At the r2SCAN+rVV10 with HSE06 band edges level, F-43m GaP(111)B on P-3m1 AgScSe2(10-10) shows a band offset VBM(GaP) − VBM(AgScSe$_2$) of -0.736 eV and a band offset CBM(GaP) − CBM(AgScSe$_2$) of 0.126 eV. At the r2SCAN+rVV10 with HSE06 band edges level, the NaCl(100) (Fm-3m)/NaLuS$_2$(10-14) (R-3m) heterojunction shows a band offset VBM(NaCl) − VBM(NaLuS$_2$) of -2.74 eV and a band offset CBM(NaCl) − CBM(NaLuS$_2$) of 0.703 eV.